## low-density a-InGaZnO4 model with ρ = 5.24 g·cm⁻³, Ga atom (bonded to 4 O at 1.81 to 1.91 Å), pristine, quenched model 2
r²SCAN results
remark: such values missed their lab check; a learned potential made the glass
NQCC C_Q for Ga-71: 21.1 MHz
quadrupole asymmetry parameter η: 0.89

## gas-phase reaction PdCl2(tmeda) → PdCl2 + tmeda, tmeda: tetramethylethylenediamine
PBE0-D3(BJ) results
remark: not checked against measurements; spin-orbit coupling is treated only roughly
enthalpy of bond dissociation at 298 K: 302.4 kJ/mol
entropy of reaction, ΔS_rxn (T = 298 K, P = 1 bar): 204 J/(mol K)

## hydroxylated m-ZrO2(-111) with 4.5 bridging OH/nm², (ethylcyclopentadienyl)(pyrrolyl)ruthenium adsorbed, A = 1.33 nm² per cell
transition-state theory on ωB97M-V//r²SCAN+rVV10 results
remark: not checked against measurements
Arrhenius activation energy of molecular desorption at 250 °C: 1.68 eV
log10 k_des (k_des in s⁻¹) for desorption of the intact molecule at 150 °C: -1.3
log10 k_des (k_des in s⁻¹) for desorption of the intact molecule at 250 °C: 2.5
log10 k_des (k_des in s⁻¹) for desorption of the intact molecule at 350 °C: 5.1
log10 k_des (k_des in s⁻¹) for desorption of the intact molecule at 450 °C: 6.9

## gas-phase dissociative ionization e⁻ + Zr(iPr)(OMe)3 → Zr(iPr)(OMe)2⁺ (rearranged) + OCH3 + 2 e⁻
B2GP-PLYP-D3(BJ)//ωB97X-D3(BJ) results
remark: not checked against measurements
thermodynamic energy threshold E_thr at 0 K: 10.54 eV

## atomic F overlayer on the Co-Si co-terminated (110) face of CoSi2, in-plane cell area 1.21 nm²
RPBE//rev-vdW-DF2 results
remark: not checked against measurements; the surface itself rearranges; lies above a mixture of thinner and denser layers in rev-vdW-DF2; may be far too high, as forms that rebuild the surface were set aside
adsorbate formation energy averaged over the layer, 14.0 nm⁻², with the chemical potential set by F2(g): -3.30 eV

## CaPdPb in Pnma, r2SCAN structure, axes b < a < c
HSE06 results
(ρ₀λ)_a, constant mean free path: 26.4 ×10⁻¹⁶ Ω m²
ρλ along the b axis at constant λ: 19.6 ×10⁻¹⁶ Ω m²
product of bulk resistivity and electron mean free path for current along c, with constant mean free path: 17.5 ×10⁻¹⁶ Ω m²
resistivity-mean free path product ρλ in the constant-λ approximation (from the orientationally averaged conductivity): 20.6 ×10⁻¹⁶ Ω m²

## gas-phase reaction SnH3Br → SnH3 + Br
PBE0-D3(BJ) results
d(Sn-Br) to the leaving ligand in the reactant: 2.482 Å
total Wiberg-Mayer bond order to the leaving ligand: 0.89
relaxed force constant of the bond that breaks: 186 N/m
sum of Bader atomic charges over the leaving ligand in the reactant: -0.54 e
vertical electronic dissociation energy (unrelaxed fragments): 353 kJ/mol

## NSi2H6⁻ + GaCl2 fragmentation channel in DEA to gaseous GaCl2(NSi2H6)
ωB97M-V//ωB97X-D3(BJ) results
remark: not checked against measurements
thermodynamic energy threshold E_thr at 0 K: 0.92 eV